1. tin disulfide (SnS$_{2}$), freestanding sheet, both in-plane lattice constants changed by +0.75%: GGA-PBEsol strain-induced change in total energy 1.136 meV atom⁻¹, mean in-plane stress (σ$_{xx}$ + σ$_{yy}$)/2 (negative in compression) 0.674 N/m
2. fcc nickel, +0.75% shear, axes [110] and [001]: ADP (force field) strain-induced change in total energy 0.248 meV atom⁻¹, shear stress τ 0.972 GPa
3. cadmium iodide (CdI$_{2}$), freestanding sheet, both in-plane lattice constants changed by +2%: GGA-PBEsol strain-induced change in total energy 4.218 meV atom⁻¹, mean in-plane stress (σ$_{xx}$ + σ$_{yy}$)/2 (negative in compression) 0.673 N/m
4. rhombohedral LaSm [R$\bar{3}$m], +0.75% [1$\bar{1}$00] uniaxial strain: PET-OMat-S (machine-learned potential) strain-induced change in total energy 0.232 meV atom⁻¹, applied uniaxial stress (σ > 0 for tension) 0.274 GPa
5. SnGeSi4O12 [C2], -2.4% biaxial strain in the (001) plane, other dimensions held: SevenNet-l3i5 (machine-learned potential) strain-induced change in total energy 3.927 meV atom⁻¹, half-trace of the in-plane stress tensor (compression negative) -1.948 GPa
6. tetragonal ordered Sn$_{0.25}$Si$_{0.25}$Ge$_{0.5}$ [P$\bar{4}$m2], under biaxial strain of +2% in the (001) plane, other dimensions fixed: GFN1-xTB (tight binding) strain-induced change in total energy 9.514 meV atom⁻¹, half-trace of the in-plane stress tensor (compression negative) 2.874 GPa
7. ordered GeS$_{0.5}$Se$_{0.5}$, freestanding sheet, both in-plane lattice constants changed by -1.2%: DFT-LDA strain-induced change in total energy 2.659 meV atom⁻¹, mean in-plane stress (σ$_{xx}$ + σ$_{yy}$)/2 (negative in compression) -0.957 N/m
8. kochkarite (PbBi4Te7) [P-3m1], +0.75% biaxial strain in the (0001) plane: PET-OMAD-S+D3(BJ) (machine-learned potential) strain-induced change in total energy 0.417 meV atom⁻¹, half-trace of the in-plane stress tensor (compression negative) 0.281 GPa
9. SnO, sheet, -1% biaxial strain in its plane: GGA-PBE strain-induced change in total energy 2.159 meV atom⁻¹, mean in-plane stress (σ$_{xx}$ + σ$_{yy}$)/2 (negative in compression) -0.722 N/m
10. rhombohedral scandium aluminate (ScAlO$_{3}$) [R3], -1.5% biaxial strain parallel to (0001): rigid-ion Morse (force field) strain-induced change in total energy 6.561 meV atom⁻¹, half-trace of the in-plane stress tensor (compression negative) -7.048 GPa
11. SnTiSe$_{4}$, freestanding sheet, both in-plane lattice constants changed by +1%: PET-MAD-S 1.6 (machine-learned potential) strain-induced change in total energy 1.872 meV atom⁻¹, mean in-plane stress (σ$_{xx}$ + σ$_{yy}$)/2 (negative in compression) 0.740 N/m
12. monoclinic SnC$_{2}$O$_{6}$ [C2], +1.5% shear, axes [001] and [010]: CHGNet 0.3.0 (machine-learned potential) strain-induced change in total energy 0.265 meV atom⁻¹, shear stress τ 0.522 GPa